α-As₂Se₃ | r2SCAN+rVV10 | magnetic moment 0.00 μB per atom
LiYO₂ (space group P4/nmm) | r²SCAN | magnetic moment 0.00 μB per atom
GeSiO4 (space group I-4) | r²SCAN | magnetic moment 0.00 μB per atom
half-Heusler LiInGe (space group F4̄3m) | r²SCAN | magnetic moment 0.00 μB per atom